First-principles data

Compound & Symmetry & Case & Theory & Remark & Result \\
\hline
(010)-oriented AlLuN$_{3}$Sc surface & Imm2 & 9.0 Å thick film & GGA-PBE & - & EA 2.89 eV \\
CNNbTi & I$\bar{4}$m2 & - & PET-MAD-S 1.6 (machine-learned potential) & - & ΔH$_{f}$ -1.26 eV atom⁻¹ \\
InGaAlAs3 & P3m1 & (11-20) surface, 4.1 Å film & HSE06@PBE & - & EA 3.38 eV \\
ordered InP$_{0.4}$As$_{0.6}$ & Imm2 & neutral vacant In site (next to 4 As), 30 atoms per supercell, pure elements as reference & MACE-MPA-0 (machine-learned potential) & - & formation energy 2.06 eV \\
ReSTe & I$\bar{4}$m2 & neutral Te interstitial, 24 atoms per supercell, pure elements as reference & DFT-LDA & doubtful: it includes the strain energy of another functional's geometry & formation energy 4.29 eV \\
BiSbTeSe2 & - & sheet & PW91 & - & computed E$_{g}$ 0.62 eV \\
As$_{2}$CoFe & Pmn2$_{1}$ & - & MACE-MPA-0 (machine-learned potential) & without LO-TO splitting & top zone-centre optical mode 287 cm-1 \\
Pb$_{3}$SeTe$_{2}$ & P$\bar{3}$m1 & - & DFT-LDA & - & computed min. direct gap 0.593 eV \\
Ge2SSe & Pmn21 & neutral S-on-Se antisite, 32-atom cell, from the pure elements & MACE-MPA-0 (machine-learned potential) & doubtful: it includes the strain energy of another functional's geometry & formation energy -0.09 eV \\
AlPPt$_{2}$Ti$_{2}$ & R3m & Ir-on-Pt substitution (next to 1 Al, 3 P and 4 Ti), 1 of 8 replaced & r²SCAN & - & ΔE$_{sub}$ 0.32 eV \\
Ga2InN3 & P-3m1 & (10-10) surface, 8.0 Å film & GGA-PBEsol & - & work function Φ 4.64 eV \\
BaCaSn2O6 & Fm-3m & - & MACE-MPA-0 (machine-learned potential) & doubtful: the cell and its end members may not have kept one structure & energy of mixing ΔE$_{mix}$ (reference states: BaSnO$_{3}$ and CaSnO$_{3}$, both in space group Pm$\bar{3}$m) 10.81 meV/atom \\
(110)-oriented fluorite-type AuGa$_{2}$ surface & - & 11.0 Å thick film & PBE+D3 & - & work function Φ 4.50 eV \\
K2NiF4-type Ba$_{2}$O$_{4}$Ru & I4/mmm & - & GGA-PBE & - & magnetic moment per atom 0.22 μB/atom \\
TaNb & Pm-3m & - & r²SCAN & - & mean atomic volume 18.2 Å³/atom \\
ordered CdTe$_{0.125}$Se$_{0.875}$ & P3m1 & - & PW91 & doubtful: it includes the strain energy of another functional's geometry & energy of mixing ΔE$_{mix}$ (reference states: CdTe and CdSe, both in space group P63mc) 5.397 meV/atom \\